{"formula": "tetragonal Sr2NiO2Cl2", "sg": "I4/mmm, No. 139", "case": "ferromagnetic (001) sheets with alternating magnetization", "xc": "GGA-PBEsol", "calculated E_gap [eV]": 0.0}